Simulation summary

Calculations on CaCuZn2Se4 (I-42m) (+2.4% uniaxial strain along [110], other dimensions held) with DFT (r2SCAN) (remark: doubtful: the average over energy may be far from the value at the Fermi level itself, and can even change the other way) yield a density of states within about 0.2 eV of the Fermi energy of 0.981 states/eV per atom.
With DFT (r2SCAN), we obtain for Ru5Ir4 (#139) a density of states within about 0.2 eV of the Fermi energy of 0.966 states/eV per atom.
Calculations on PbCuLa (#186) (biaxially strained by -1.5% in the (10-10) plane) with r2SCAN+SOC yield a density of states within about 0.2 eV of the Fermi energy of 0.180 states/eV per atom.
With DFT (PBEsol), we obtain for PbCdAg2O4 (#10) (remark: doubtful: it relaxed to a cell whose proportions differ from the given one's by over 8%) a density of states within about 0.2 eV of the Fermi energy of 0.210 states/eV per atom.
With DFT (r2SCAN), we obtain for hexagonal barium titanium selenide (+2% uniaxial deformation along [0001], cell otherwise fixed) (remark: doubtful) a density of states within about 0.2 eV of the Fermi energy of 0.221 states/eV per atom.
Calculations on full-Heusler Ru2TiSi (uniaxial [110] strain of -0.5%) with DFT (PBEsol) yield a density of states within about 0.2 eV of the Fermi energy of 0.035 states/eV per atom, an E_strain of 0.409 meV per atom and a uniaxial stress (tension positive) of -1.761 GPa.
With r2SCAN-L, we obtain for Bi2FeTa6 (#189) a density of states within about 0.2 eV of the Fermi energy of 0.681 states/eV per atom.
Calculations on WSrF6 (#225) with DFT (r2SCAN) yield a density of states within about 0.2 eV of the Fermi energy of 1.945 states/eV per atom, a shear modulus (VRH average) of 17.49 GPa, a Young's modulus (Voigt–Reuss–Hill average) of 47.28 GPa, an elastic constant C11 of 141.4 GPa, an elastic constant C12 of 9.07 GPa and an elastic constant C44 of 3.86 GPa.
Calculations on Sn3Cu7 (#12) (uniaxial [001] strain of +1.5%) with hybrid DFT (HSE06) yield a density of states within about 0.2 eV of the Fermi energy of 0.237 states/eV per atom.
Calculations on V2Cu2Se3S3 (#6) (uniaxial [001] strain of -1.5%) with rev-vdW-DF2 yield a density of states within about 0.2 eV of the Fermi energy of 0.578 states/eV per atom, an E_strain of 1.283 meV per atom and a uniaxial stress (tension positive) of -1.540 GPa.
Calculations on ZrSn2S4Te2 (#164) with SCAN yield a density of states within about 0.2 eV of the Fermi energy of 0.263 states/eV per atom.
With hybrid DFT (HSE06), we obtain for Sc2FeAl4Sn2 (I4/mmm) a density of states within about 0.2 eV of the Fermi energy of 0.232 states/eV per atom, a shear modulus (VRH average) of 46.81 GPa, a Young's modulus (Voigt–Reuss–Hill average) of 119.9 GPa, an elastic constant C11 of 185.3 GPa, an elastic constant C12 of 43.38 GPa and an elastic constant C13 of 46.09 GPa.
With DFT (PBEsol), we obtain for Zr2GeC MAX phase (#194) (under biaxial strain of +2.25% in the (0001) plane, other dimensions fixed) a density of states within about 0.2 eV of the Fermi energy of 0.374 states/eV per atom, an E_strain of 17.18 meV per atom and an average in-plane stress (tensile positive) of 7.234 GPa.
With hybrid DFT (HSE06), we obtain for Al5Cu3NiRh (#99) (biaxially strained by +1% in the (100) plane) a density of states within about 0.2 eV of the Fermi energy of 0.231 states/eV per atom and an average in-plane stress (tensile positive) of 0.882 GPa.
Calculations on InTe2 (#63) with MS-B86bl (remark: doubtful) yield a density of states within about 0.2 eV of the Fermi energy of 0.423 states/eV per atom.
Calculations on V3NiN (Pm-3m) with DFT (PBEsol) yield a density of states within about 0.2 eV of the Fermi energy of 0.956 states/eV per atom, a shear modulus (VRH average) of 108.2 GPa, a Young's modulus (Voigt–Reuss–Hill average) of 283.8 GPa, an elastic constant C11 of 455.2 GPa, an elastic constant C12 of 148.5 GPa and an elastic constant C44 of 85.43 GPa.